Calculated properties

Crystal  Symmetry  System  Method  Remark  E_surf [J/m^2]  measured
CaGa4 (010) surface  No. 12  d_slab = 12.1 Å  PET-OMat-S (machine-learned potential)  doubtful  0.78  -
ScInZnSe3 (010) surface  No. 11  d_slab = 7.7 Å  r²SCAN  -  0.43  -
FePtPdNi (11-20) surface  No. 160  d_slab = 4.0 Å  HSE06  doubtful: it includes the strain energy of another functional's geometry  1.67  -
Zr3FeN  Cmcm  (110) surface, 6.2 Å film  r²SCAN+rVV10  -  2.29  -
Ca3STe2 (10-10) surface  No. 194  d_slab = 3.7 Å  LDA  doubtful: it includes the strain energy of another functional's geometry  0.76  -
ZrV4Ru5 (110) surface  No. 123  d_slab = 4.2 Å  r²SCAN  -  2.43  -
Ba2SrGa (110) surface  No. 123  d_slab = 14.5 Å  r²SCAN+SOC  -  0.41  -
orthorhombic BeSiN2  Pna21  (010) surface, 11.5 Å film  rSCAN  doubtful: it includes the strain energy of another functional's geometry  2.63  -
TiMo3Ga2C2 (11-20) surface  No. 156  d_slab = 7.6 Å  HSE06  doubtful: it includes the strain energy of another functional's geometry  2.53  -
HgBiAs (11-20) surface  No. 156  d_slab = 4.1 Å  PBEsol  -  0.29  -
InGaWO6 (100) surface  No. 113  d_slab = 4.7 Å  r²SCAN  -  1.04  -
Zr5S2 (001) surface  No. 15  d_slab = 15.9 Å  MACE-MPA-0 (machine-learned potential)  -  1.40  -
CdHg4ZnS6 (010) surface  No. 8  d_slab = 6.1 Å  r²SCAN+SOC  doubtful: it includes the strain energy of another functional's geometry  0.30  -
Mg2Cd3S2Se3  Cm  (010) surface, 8.4 Å film  r²SCAN+SOC  doubtful: it includes the strain energy of another functional's geometry  0.46  -
Ti3Ge (110) surface  No. 63  d_slab = 10.0 Å  r²SCAN+SOC  doubtful: it includes the strain energy of another functional's geometry  2.22  -
Sc2RuCo (110) surface  No. 225  d_slab = 11.0 Å  PBEsol  -  2.10  -
Fe5O8 (100) surface  No. 12  d_slab = 9.5 Å  r²SCAN  -  1.13  -
K2CdGeO4  I-4  (100) surface, 14.7 Å film  r²SCAN  -  0.56  -
Nb4Ru5Ni  C2/m  (110) surface, 8.0 Å film  PBEsol  -  2.90  -
MgLa2Co2 (100) surface  No. 127  d_slab = 10.9 Å  HSEsol+SOC  doubtful: it includes the strain energy of another functional's geometry  0.68  -
BaAg5Zn2 (100) surface  No. 71  d_slab = 10.4 Å  PET-OMAD-S (machine-learned potential)  -  0.71  -
Ni2CuIn2  P3m1  (11-20) surface, 8.4 Å film  HSE06  doubtful: it includes the strain energy of another functional's geometry  1.09  -
CoNi5 (101) surface  No. 123  d_slab = 4.8 Å  PBEsol+SOC  doubtful: it includes the strain energy of another functional's geometry  2.69  -
bcc elemental tantalum (001) surface  -  d_slab = 11.5 Å  EAM (force field)  -  2.28  Ta (Im-3m): mean surface energy 2.5 J/m² (solid-vapor, at the melting point)
ordered Cs0.2Rb0.8F (100) surface  No. 12  d_slab = 17.4 Å  r²SCAN  -  0.49  -
ordered In0.6Al0.4P (010) surface  No. 8  d_slab = 4.0 Å  r²SCAN  -  0.67  -
V8Au  I4/mmm  (101) surface, 11.6 Å film  PBEsol  -  2.76  -
Ti2Pt2InBi (110) surface  No. 122  d_slab = 6.6 Å  MACE-MPA-0+D3(BJ) (machine-learned potential)  -  1.62  -
lithium superoxide (001) surface  No. 61  d_slab = 7.4 Å  r²SCAN  -  0.40  -
CaAu2Al  Pnma  (100) surface, 3.7 Å film  LDA  doubtful: it includes the strain energy of another functional's geometry  1.34  -
InAlTe3 (010) surface  No. 9  d_slab = 19.3 Å  HSE06  -  0.30  -
Mn2NiAl3 (110) surface  No. 123  d_slab = 7.8 Å  SevenNet-0 (machine-learned potential)  -  1.58  -